First-principles data

* Hf₂TiCN₂ [I4mm, #107]: DFT-r2SCAN DOS within ~0.4 eV of EF 0.286 states/eV per atom
* Zr₄WC₅ [R3̄m, #166]: DFT-PBE DOS within ~0.4 eV of EF 0.244 states/eV per atom
* CoCu [P6̄m2, #187]: PW91 magnetic moment per atom 0.76 μ_B/atom
* BaSeS(010) [Cc, #9], 7.4 Å thick film: HSE06@PBE calculated direct gap Eg,dir 2.051 eV